Calculated properties

* calcium fluoride (CaF2) [Fm-3m, cubic], Sb substituting for Ca (Sb_Ca): DFT-r2SCAN (remark: this charge state isn't settled) Q_Bader(Sb), q = -5 -1.97 e
* gamma-indium monoselenide [R3m, rhombohedral], Sb substituting for Se (Sb_Se), on the 3a site with 3 In neighbours at a mean 2.65 Å: r2SCAN+rVV10 Q_Bader(Sb), q = 0 -0.28 e, Q_Bader(Sb), q = -1 -0.33 e